formula  symmetry  system  method  remark  result
PbGe3  P-4m2  on the lattice of SnGe3  DFT-r2SCAN  without LO-TO splitting  highest-frequency Γ mode without LO–TO splitting 264 cm-1
Al3Cu2  P-3m1  -0.8% biaxial strain in the (10-10) plane  DFT-r2SCAN  -  DOS near EF (about ±0.2 eV) 0.212 states/eV per atom; ΔE vs. the undeformed cell 1.416 meV per atom; ⟨σ∥⟩ (tension positive) -1.909 GPa
ordered In0.5Ga0.5Cl3  C2  -  rev-vdW-DF2  -  median optical excitation energy 8.192 eV
Cd2Sn2SiO8  C2/m  -  DFT-r2SCAN  doubtful  directionally averaged hole effective mass (harmonic mean) 1.724 m0